MgInSi [I4/mmm] / r²SCAN / total magnetic moment per atom 0.0 Bohr magnetons per atom
Nb$_2$MnPd [I4/mmm] / r²SCAN (remark: the magnetic order is undecided) / total magnetic moment per atom 0.0 Bohr magnetons per atom
ScMg$_3$TiSb$_4$ [Pmn2$_1$] / r2SCAN+rVV10 / total magnetic moment per atom 0.1 Bohr magnetons per atom
MgTi$_2$O$_4$ [I4$_1$/a] / r2SCAN+U / total magnetic moment per atom 0.0 Bohr magnetons per atom
InSbSe$_3$ [Fdd2] / r2SCAN+rVV10 / total magnetic moment per atom 0.0 Bohr magnetons per atom
Ca$_2$TiF$_6$ [Immm] / r2SCAN+U (remark: the magnetic order is undecided) / total magnetic moment per atom 0.2 Bohr magnetons per atom
Zr$_8$CrCo$_{15}$ [R$\bar{3}$m] / r²SCAN / total magnetic moment per atom 0.7 Bohr magnetons per atom
Nb$_3$InBi [P4/nmm] / r2SCAN+rVV10 / total magnetic moment per atom 0.0 Bohr magnetons per atom
Nb7S9 [R3] / r2SCAN+rVV10 (remark: the magnetic order is undecided) / total magnetic moment per atom 0.0 Bohr magnetons per atom
Ni$_2$MoS$_5$ [Pmn2$_1$] / r2SCAN+rVV10 (remark: the magnetic order is undecided) / total magnetic moment per atom 0.0 Bohr magnetons per atom
CrGa4Ge [Cm] / r²SCAN / total magnetic moment per atom 0.0 Bohr magnetons per atom
Mn3CoIr24 [R-3m] / r²SCAN (remark: the magnetic order is undecided) / total magnetic moment per atom 0.0 Bohr magnetons per atom